DFT results

BEEF-vdW run on Mg3RhGa2 in Immm, (010) surface plane, 8.8 Å slab finished: vacuum work function = 4.28 eV
DFT-r2SCAN run on MoRu2Si in P4/mmm, (110) surface plane, 4.0 Å slab finished: vacuum work function = 4.70 eV
r²SCAN+rVV10 run on TiNi4Al5 in P4/mmm, (110) surface plane, 6.0 Å slab finished: vacuum work function = 4.63 eV
DFT-HSE06 run on BaMn2Bi2 in I4/mmm, (100) surface plane, 6.8 Å slab (remark: not the ground state; doubtful) finished: vacuum work function = 3.43 eV
DFT-r2SCAN run on Sr2Ag2Ga in C2/c, (010) surface plane, 12.1 Å slab finished: vacuum work function = 2.88 eV
HISS run on Rh3Pd in P4/mmm, (110) surface plane, 7.6 Å slab finished: vacuum work function = 5.29 eV
DFT-r2SCAN run on ZrPd4Al3 in R-3m, (10-10) surface, 3.8 Å film finished: vacuum work function = 3.85 eV
r²SCAN+SOC run on TaMoSi in Ima2, (010) surface, 9.0 Å film finished: vacuum work function = 3.92 eV